Calculated properties

Crystal	Symmetry	Case	Functional	Remark	Result
Si–C bond cleavage by aqueous F⁻ in the low-k organosilicate cluster model SiF3-CH3	-	1 further explicit water, etchant at 1 mol/L, associative path	ωB97M-V/SMD//B3LYP-D4	this method missed its lab check; with so few waters the separated reactants lie too high, so the etchant seems too reactive	G_rel of the reactant complex (RC) at 25 °C, with the infinitely separated reactants set to zero 29.9 kJ/mol; free-energy difference at 25 °C (first intermediate, an adduct, minus separated reactants) -46.8 kJ/mol; ΔG(IM2) relative to isolated reactants (adduct, T = 25 °C) -13.2 kJ/mol; Gibbs energy of the third transition state relative to the separated reactants (Si-C breaks and H transfer, 25 °C) 83.8 kJ/mol; Gibbs free energy change from the separated reactants to the product complex at 25 °C -144.1 kJ/mol
methylated amorphous SiO2 (a model of SiOCH), with 2.8 Si-CH3 and 1.4 OH per nm², carrying the product of O-H* + Ru(cymene)(chd) → O-Ru(cymene)(chd·H)*	-	reaction Ru(cymene)(chd·H)* + H2 → Ru(chd·H)(H2)* + cymene (with further changes of bonds), 1.45 nm² periodic slab, gas held at 10 Pa	transition-state theory on HSE06-D3(BJ)//r2SCAN+rVV10	not checked against measurements; a lower path may exist; one patch of a glass that a learned potential made; other bonds change too; the slab may have a lower form; with estimated vibrations	log10 of the net turnover frequency in s⁻¹ at 150 °C, neglecting competing reactions -12.9; log10 of the net turnover frequency in s⁻¹ at 250 °C, neglecting competing reactions -9.7; log10 of the net turnover frequency in s⁻¹ at 350 °C, neglecting competing reactions -7.6; log10 of the net turnover frequency in s⁻¹ at 450 °C, neglecting competing reactions -6.0
(2×1) Si(100) with Br on every dimer atom, one each	-	etch step (*Si)2SiBr2 + HBr(g) → (*Si)SiBr3 + *SiH (HBr breaking the Si-Si back bond; once the site has reacted with 1 HBr), cell area 1.18 nm²	RPBE//r2SCAN+rVV10	r2SCAN+rVV10 missed its lab check on barriers; a lower path may exist; includes the strain of a crowded layer	forward activation barrier starting from the adsorbed reactant 2.45 eV; ETS − E_separated reactants 2.51 eV; reverse activation barrier, Ea,rev 1.78 eV; overall activation barrier (maximum energy increase from any state to a subsequent one) 2.51 eV
t-phase ZrO2 (space group P42/nmc) with 12.5 cation% Ce	-	in-plane lattice fixed to the polar phase's (001) plane at -2% biaxial strain, most stable orientation of this phase, one Zr28Ce4O64 special quasirandom structure	DFT (PBEsol)	the same calculation in r2SCAN+rVV10 missed its lab check	⟨ε^S⟩, static relative permittivity 44.5; out-of-plane static k value at fixed strain (4-fold axis perpendicular to the film plane) 22.6; ε_min^S (static, smallest principal value) 22.6; intermediate principal value of the clamped static dielectric tensor 50.4; largest principal low-frequency dielectric constant, clamped (fixed strain) 60.4
Gd-doped polar orthorhombic ZrO2 (Pca2₁) with Gd on 6.25% of cation sites and charge-compensating vacancies on 1.56% of O sites	-	(111) film, biaxial strain ε = -2%, one quasi-random cation arrangement in a Zr30Gd2O63 cell	DFT (PBEsol)	not checked against measurements; the polar phase is strongly distorted; 4f levels left out	calculated bandgap energy (counting any defect levels) 3.71 eV
MoOCl4 bound to hydroxylated α-Al2O3(0001), areal density of bridging OH 15.3/nm²	-	associative (non-dissociative) adsorption at 0.73 nm⁻²	r2SCAN+rVV10	a bond of the surface opens	shortest bond from adsorbate Mo to surface O 2.04 Å; d_min(H···O) for O-H···O hydrogen bonds donated by the surface 1.90 Å; largest adsorption-induced change in Mo-Cl bond length 0.167 Å; largest adsorption-induced change in Mo-O bond length 0.028 Å
pre-reactive complex in the gas-phase reaction of NbF5 with HN(CH3)2 forming Nb(N(CH3)2)F4 and HF	-	multiplicity = 1	r2SCAN-D4//ωB97X-D3(BJ)	not checked against measurements	enthalpy at 298 K with respect to the infinitely separated reactants -131.5 kJ/mol
reaction [Cu(H2O)6]²⁺ + C2H2N3⁻ ⇌ [Cu(C2H2N3)(H2O)4]⁺ + 2 H2O in aqueous solution	-	ligand, in any protonation state: 1,2,3-triazole	ωB97M-V/SMD//B3LYP-D4 with 12 explicit outer waters	this method missed its lab check; the method's mean absolute error on like measurements is 1.8 log units	log10 of the association constant at 25 °C 7.9; standard reaction Gibbs energy at 25 °C -45.3 kJ/mol
ZB AlN containing 8.33% zinc and 8.33% hafnium (cation basis)	-	zero pressure, one Al40Zn4Hf4N48 SQS	DFT (LDA)	not checked against measurements	energy above the wurtzite phase 34.6 meV per formula unit
GaN(0001), with three Cl for every four top Ga atoms	-	etch step *GaCl2 + HF(g) → *GaCl2-F + H (on 1 N) (HF splitting its H-F bond), cell area 1.05 nm²	rev-vdW-DF2//r2SCAN+rVV10	not checked against measurements; the polar slab has an unscreened field	binding energy of the reactant on the surface before reaction (negative if bound) -0.28 eV
the gas-phase reaction W(NMe2)5 → WH(NMe2)4 + MeN=CH2	-	-	ωB97M(2)//PBE0-D3(BJ)	not checked against measurements	ΔH_rxn at 298 K 136.1 kJ/mol
the gas-phase dissociative ionization e⁻ + AsH2Ph → AsHPh + H⁺ + 2 e⁻	-	-	r2SCAN-D4//ωB97X-D3(BJ)	not checked against measurements	thermodynamic threshold (T = 0 K) 16.45 eV
gas-phase dissociative ionization e⁻ + InF3(SMe2) → InF3⁺ + Me2S + 2 e⁻	-	-	ωB97M-V//ωB97X-D3(BJ)	not checked against measurements	thermodynamic threshold (T = 0 K) 14.23 eV
h-BN	-	N-site C (C_N), at the measured lattice, charge 0, spin 1/2, about D3h symmetry, nucleus: N with 3 B at 1.44 to 1.45 Å, 2.54 Å from the atom with the most spin, mean of 6 alike	hybrid DFT (HSE06)	-	¹⁴N isotropic hyperfine coupling constant 0.53 MHz; dipolar hyperfine coupling T of ¹⁴N (A∥ = A_iso + 2T) 1.21 MHz; quadrupolar coupling constant CQ for nitrogen-14 -0.42 MHz; EFG asymmetry (Vxx − Vyy)/Vzz 0.18; Voronoi spin population of the atom 0.023 electrons; l = 1 component of the spin population in the atom's PAW sphere 0.016 electrons
Al2Cu	I4/mcm, #140	Cu-site Re (Re_Cu)	r2SCAN + defect scattering theory	not checked against measurements	direction-averaged residual resistivity per atomic percent in the dilute limit 14.9 μΩ cm per at.%; a-axis residual resistivity per atomic percent in the dilute limit 15.0 μΩ cm per at.%; specific residual resistivity along the c axis (dilute limit) 14.6 μΩ cm per at.%
initially bare Ge(100), with buckled dimers (p(2×2)), after adsorbing 15.6 F per nm²	-	1.28 nm² cell	HSE06//r2SCAN+rVV10	a rebuilt layer, which a real surface needn't reach; r2SCAN+rVV10 missed its lab check on level shifts	energy of the slab's highest occupied electronic state, with the vacuum level at zero -8.05 eV; absolute conduction band edge energy of the slab (vacuum scale) -6.15 eV